Simulation summary

Within SevenNet-l3i5+D3(BJ) (machine-learned potential), a neutral Hg-on-Te antisite (site 3 of 3) in Hg$_7$STe$_6$ (I-4m2) (28-atom cell, from the pure elements) is found to have an energy of formation of 0.96 eV.
Within SOGGA11, Be$_2$SiGePSbAs$_2$ (P1) (remark: doubtful: it includes the strain energy of another functional's geometry) is found to have an energy of mixing ΔE$_{mix}$ (reference states: Be$_2$Ge$_2$PSbAs$_2$ and Be$_2$Si$_2$PSbAs$_2$, both in space group P1) of -1.911 meV per atom.
Within optB88-vdW, the (101) surface of CdS (P4$_2$/mnm) (10.7 Å film) is found to have a conduction band minimum below the vacuum level of 4.50 eV. Measurements on CdS (P63mc) find an electron affinity of 4.5 eV (approximate value).
A neutral Mo-on-Co antisite (site 1 of 3) in TaMoCo$_4$ (C2/m) (36-atom cell, from the pure elements) was studied in r2SCAN+rVV10 (remark: doubtful: it includes the strain energy of another functional's geometry), where its energy of formation equals 0.47 eV.
Within N12, a thin (010)-oriented layer of RbCo$_3$O$_6$ (about 13 Å thick (on the ordered crystal's own axes), with Ir for the outermost Co) is found to have a total magnetic moment per atom of 0.20 μB/atom.
Within vdW-DF-C09, Pt at the Ag position in Ba$_5$Ag (P4/mmm) (1 in 4) is found to have a DOS within ~0.4 eV of E$_F$ of 1.126 states/eV per atom.
Within r²SCAN, Ti$_2$Pd$_5$ (P-1) is found to have a DOS within ~0.4 eV of E$_F$ of 0.669 states/eV per atom.
The (10-10) surface of NiGaF$_6$ (R-3) (7.1 Å film) was studied in r²SCAN (remark: doubtful), where its total magnetic moment per atom equals 0.23 μB/atom.
The (110) surface of MgTiIrAl (F-43m) (8.8 Å film) was studied in r²SCAN, where its work function equals 4.00 eV.
MgHf$_4$In$_5$ (P4/mmm) was studied in PET-OMAD-S (machine-learned potential) (remark: doubtful: the cell is unstable against strain in DFT), where its second-order elastic constant C$_{44}$ equals 18.75 GPa, its Voigt-Reuss-Hill Poisson ratio ν$_{VRH}$ equals 0.365, its longitudinal sound speed in the polycrystalline material equals 3.322 km/s, its S-wave velocity of the polycrystalline material equals 1.530 km/s and its Θ$_D$ (elastic) equals 185.9 K.
RaPo (Fm-3m) was studied in PET-MAD-S 1.6 (machine-learned potential), where its longitudinal sound speed in the polycrystalline material equals 2.664 km/s, its S-wave velocity of the polycrystalline material equals 1.607 km/s and its Θ$_D$ (elastic) equals 143.8 K.
Within HSE03, the (11-20) surface of NiGeO$_3$ (R-3) (7.4 Å film) is found to have a theoretical VBM–CBM gap of 3.28 eV.
Au8Ag3Al2 (Cmmm) was studied in LDA (remark: doubtful: it includes the strain energy of another functional's geometry), where its formation energy from the elements equals -0.06 eV/atom.
Within PET-MAD-S 1.6 (machine-learned potential), CaZn$_3$Al (I4mm) is found to have a compression modulus of 61 GPa.
Within PBEsol, the (100) surface of SrMg$_2$InSn (I4mm) (4.7 Å film) is found to have a DOS within ~0.2 eV of E$_F$ of 0.524 states/eV per atom.
Within N12, LuScInF$_7$ (Immm) is found to have a strong-absorption onset (α = 10 μm⁻¹) of 4.765 eV, a spectral reflectance at 589 nm of 7.086 %, a real refractive index (589 nm) of 1.726, a 589 nm extinction coefficient of 0.000, a real refractive index (193 nm) of 1.400 and a 193 nm extinction coefficient of 0.314.